First-principles data

Within DFT (LDA), Li1 P5 Y1 Zn6 (I4mm) (1 GPa) is found to have an electronic DOS in a window of about ±0.4 eV centered on the Fermi energy of 0.237 states/eV per atom.
Within rSCAN, C1 Ge2 Si2 Sn1 (P3m1) (ε_[0001] = -3%, uniaxial) (remark: doubtful) is found to have an electronic DOS in a window of about ±0.4 eV centered on the Fermi energy of 0.082 states/eV per atom.
Co2 Ni1 S4 (Fd-3m) (ε_[001] = +3%, uniaxial) was studied in DFT-PBEsol, where its electronic DOS in a window of about ±0.4 eV centered on the Fermi energy equals 0.540 states/eV per atom, its energy difference ΔE with respect to the unstrained lattice equals 6.846 meV atom⁻¹ and its uniaxial tensile stress (negative in compression) equals 5.297 GPa.
Within rev-vdW-DF2, Co8 Mo1 Nb2 Ti1 (P-4m2) is found to have an electronic DOS in a window of about ±0.4 eV centered on the Fermi energy of 1.614 states/eV per atom, a degree of spin polarisation around EF of -9.15 % and a largest on-site spin moment of 0.412 μB.
Sn3C2Ge (P3m1) (at 4 GPa) was studied in DFT-PBE, where its electronic DOS in a window of about ±0.4 eV centered on the Fermi energy equals 0.193 states/eV per atom.
Within GFN1-xTB (tight binding), W4GaS8 (F-43m) (remark: doubtful: the average over energy may be far from the value at the Fermi level itself, and can even change the other way) is found to have an electronic DOS in a window of about ±0.4 eV centered on the Fermi energy of 0.392 states/eV per atom.
As1 B3 In3 N5 (P3m1) was studied in rev-vdW-DF2, where its electronic DOS in a window of about ±0.4 eV centered on the Fermi energy equals 0.174 states/eV per atom.
Within DFT (LDA), Ge1 Si1 W1 (Cm) (ε_[010] = -4.5%, uniaxial) is found to have an electronic DOS in a window of about ±0.4 eV centered on the Fermi energy of 0.228 states/eV per atom.
TiHf2NbO8 (Cmm2) (+4.5% shear strain between [001] and [100]) was studied in vdW-DF2 (remark: doubtful), where its electronic DOS in a window of about ±0.4 eV centered on the Fermi energy equals 0.318 states/eV per atom and its degree of spin polarisation around EF equals 55.77 %.
Sc3NiSi3 (C2/m) was studied in DFT-PBE, where its electronic DOS in a window of about ±0.4 eV centered on the Fermi energy equals 0.574 states/eV per atom.
Within DFT-PBEsol, Mn1 Pd2 (Pnma) ((001) in-plane biaxial strain of +1%) is found to have an electronic DOS in a window of about ±0.4 eV centered on the Fermi energy of 0.538 states/eV per atom, a largest on-site spin moment of 3.763 μB, an energy difference ΔE with respect to the unstrained lattice of 2.559 meV atom⁻¹ and an average in-plane stress (tensile positive) of 2.883 GPa. In the lab, unstrained Mn1 Pd2 (orthorhombic, Pnma) shows an ordered moment of 4 μB (powder, for Mn, sample with 32 at% Mn, neutron diffraction).
Al2 Co9 Ni1 (P-3m1) (2.5 GPa) was studied in DFT-PBEsol, where its electronic DOS in a window of about ±0.4 eV centered on the Fermi energy equals 1.240 states/eV per atom, its degree of spin polarisation around EF equals -66.48 % and its largest on-site spin moment equals 1.766 μB.
Within DFT-PBE, VO2(B) is found to have an electronic DOS in a window of about ±0.4 eV centered on the Fermi energy of 0.392 states/eV per atom, a degree of spin polarisation around EF of 97.76 % and a largest on-site spin moment of 1.349 μB.
O8 Ti1 V2 W1 (Pm) was studied in DFT-PBEsol, where its electronic DOS in a window of about ±0.4 eV centered on the Fermi energy equals 0.407 states/eV per atom, its degree of spin polarisation around EF equals 59.59 % and its largest on-site spin moment equals 1.479 μB.
B8 Ta3 V3 (Cm) ((001) in-plane biaxial strain of -2.4%) was studied in DFT-PBEsol, where its electronic DOS in a window of about ±0.4 eV centered on the Fermi energy equals 0.343 states/eV per atom, its energy difference ΔE with respect to the unstrained lattice equals 22.95 meV atom⁻¹ and its average in-plane stress (tensile positive) equals -16.73 GPa.
Hf4 Ni3 P8 (P-4m2) was studied in DFT-PBEsol, where its electronic DOS in a window of about ±0.4 eV centered on the Fermi energy equals 0.375 states/eV per atom.
Ga4 Ti5 (P63/mcm) (ε_[0001] = +3%, uniaxial) was studied in PW91, where its electronic DOS in a window of about ±0.4 eV centered on the Fermi energy equals 1.105 states/eV per atom.
Within revPBE, N3 Nb1 Ti2 (C2/m) is found to have an electronic DOS in a window of about ±0.4 eV centered on the Fermi energy of 0.420 states/eV per atom.
ScRh6C2S2 (Pm) (+2% biaxial strain in the (100) plane) was studied in PW91, where its electronic DOS in a window of about ±0.4 eV centered on the Fermi energy equals 0.575 states/eV per atom.
Cr1 N2 Nb1 (P4/mmm) (ferromagnetic) was studied in AM05, where its electronic DOS in a window of about ±0.4 eV centered on the Fermi energy equals 0.485 states/eV per atom, its degree of spin polarisation around EF equals 7.14 % and its largest on-site spin moment equals 2.199 μB.
Within DFT (LDA), Ti2RuIrO8 (Cmm2) (-3% uniaxial strain along [010], other dimensions held) is found to have an electronic DOS in a window of about ±0.4 eV centered on the Fermi energy of 0.426 states/eV per atom and a largest on-site spin moment of 0.004 μB.
Within LAK, La5 Sn3 (P63/mcm) ((10-10) in-plane biaxial strain of +3%) is found to have an electronic DOS in a window of about ±0.4 eV centered on the Fermi energy of 0.898 states/eV per atom.
Mo1 N2 Ta1 (P-6) (ε_[11-20] = +3%, uniaxial) was studied in DFT-PBEsol, where its electronic DOS in a window of about ±0.4 eV centered on the Fermi energy equals 0.451 states/eV per atom, its energy difference ΔE with respect to the unstrained lattice equals 8.712 meV atom⁻¹ and its uniaxial tensile stress (negative in compression) equals 8.616 GPa.
Within DFT-PBEsol, ordered NiSi0.25Ge0.75 (Pmn21) (ε_[001] = +2%, uniaxial) is found to have an electronic DOS in a window of about ±0.4 eV centered on the Fermi energy of 0.299 states/eV per atom.
Re1 Te2 (Pa-3) ((110) in-plane biaxial strain of +1.6%) was studied in DFT-PBE, where its electronic DOS in a window of about ±0.4 eV centered on the Fermi energy equals 0.924 states/eV per atom, its degree of spin polarisation around EF equals -36.94 %, its largest on-site spin moment equals 0.584 μB, its energy difference ΔE with respect to the unstrained lattice equals 7.632 meV atom⁻¹ and its average in-plane stress (tensile positive) equals 3.190 GPa.
Within DFT (LDA), Hf1 N3 Ru1 Zr1 (P21/m) is found to have an electronic DOS in a window of about ±0.4 eV centered on the Fermi energy of 0.336 states/eV per atom.
Within DFT-r2SCAN, Ge1 Si7 Ta1 W3 (Cm) (ε_[010] = +3%, uniaxial) (remark: doubtful: the average over energy may be far from the value at the Fermi level itself, and can even change the other way) is found to have an electronic DOS in a window of about ±0.4 eV centered on the Fermi energy of 0.191 states/eV per atom.
Within DFT-PBEsol, Ti6TaVC4 (Cm) (at 3 GPa) is found to have an electronic DOS in a window of about ±0.4 eV centered on the Fermi energy of 0.636 states/eV per atom.
Within DFT-PBEsol, O4 Ti1 V1 (P21/c) is found to have an electronic DOS in a window of about ±0.4 eV centered on the Fermi energy of 0.449 states/eV per atom, a degree of spin polarisation around EF of 77.11 % and a largest on-site spin moment of 0.907 μB.
Within DFT-PBEsol, Fe2 Mn1 Ni5 Pt4 (P4mm) (ε_[001] = -1.5%, uniaxial) is found to have an electronic DOS in a window of about ±0.4 eV centered on the Fermi energy of 0.917 states/eV per atom, a degree of spin polarisation around EF of -32.68 %, a largest on-site spin moment of 3.425 μB, an energy difference ΔE with respect to the unstrained lattice of 1.477 meV atom⁻¹ and a uniaxial tensile stress (negative in compression) of -2.466 GPa.
Within DFT-PBE, monoclinic Ag2Te (+1.6% biaxial strain parallel to (010), zero out-of-plane strain) (remark: doubtful) is found to have an electronic DOS in a window of about ±0.4 eV centered on the Fermi energy of 0.081 states/eV per atom.
NiMn (P4/mmm) was studied in DFT-PBEsol, where its electronic DOS in a window of about ±0.4 eV centered on the Fermi energy equals 0.956 states/eV per atom, its highest phonon frequency at q = 0 for the cell used in the calculation equals 271.4 cm^-1 and its largest on-site spin moment equals 2.731 μB.